## O2PbSn, sheet, uniaxially strained in-plane by +2%, normal to a shortest lattice vector
MS2 results
hole mass (harmonic mean over directions): 4.342 m_e